We ran PET-OMat-S (machine-learned potential) on NiTlF$_6$ (space group #148) and found that its polycrystalline shear modulus in the Voigt-Reuss-Hill approximation is 23.77 GPa, its isotropic Young's modulus in the Voigt–Reuss–Hill (VRH) scheme is 56.82 GPa, its C$_{11}$ is 59.50 GPa, its C$_{12}$ is -2.21 GPa, its C$_{13}$ is 28.57 GPa and its C$_{33}$ is 72.93 GPa.